Compound, Space group, Case, experimental value, Theory, Formation energy per atom [eV per atom]
Ag₂ZnSiO₄, Pc, no spin, -, r²SCAN, -1.6
Cs₄Pb₄B₄Se₁₃, P1, no spin, -, r2SCAN+rVV10, -0.7
YMnInO5, Pnma, -, -, r2SCAN+U, -2.6
VSn4, Cmmm, -, -, r²SCAN, 0.0
BaPbSn, P21/m, -, -, r2SCAN+rVV10, -0.7
Cu₃GaO₆, Pc, -, -, r²SCAN, -0.9
Ga₂GeSi₂Te₃, R3m, -, -, optB86b-vdW, -0.1
YMo, C2/m, -, -, r²SCAN, 0.1
NdAlBi2, Cmcm, -, -, r2SCAN+rVV10, -0.6
Co₃Sn₃As₄, C2/c, -, -, r2SCAN+rVV10, -0.1
BeGeO₃, Cmcm, -, -, r²SCAN, -2.1
ScN, P63/mmc, -, ScN (Fm-3m): formation enthalpy -75 kcal/mol (298 K), r²SCAN, -2.1
Cs₈VAs₁₄O₃F, P1, -, -, r2SCAN+rVV10, -1.0
Mg₄Si₂O₇(NH₂)(OH), Cm, -, -, r2SCAN+rVV10, -2.4
YNiHfN3, C2/m, -, -, r²SCAN, -1.2
K2Si2O5·3H2O, P1, no spin, -, r2SCAN+rVV10, -1.9